{"formula": "monoclinic zirconium dioxide", "sg": "No. 14", "case": "V_O-Ge_Zr complex, charge -1, spin 1/2, on the O site with 3 Zr at a mean 2.09 Å, about C1 symmetry, nucleus: Zr with 6 O at 2.04 to 2.28 Å, 2.89 Å from the atom with the most spin", "xc": "DD-PBE0 on HSE06 geometries", "remark": "the sign means little, as η is near 1", "quadrupole coupling eQVzz/h of ⁹¹Zr [MHz]": 40.0}
{"formula": "HfZrO4", "sg": "Pc", "case": "La on Zr's site next to W on Hf's site, polar orthorhombic phase, Hf and Zr in alternate (001) planes, charge 0, spin 1/2, about C1 symmetry, nucleus: Zr with 7 O at 2.03 to 2.26 Å, 3.46 Å from the atom with the most spin", "xc": "r²SCAN on HSE06 geometries", "remark": "not checked against measurements", "quadrupole coupling eQVzz/h of ⁹¹Zr [MHz]": 24.0}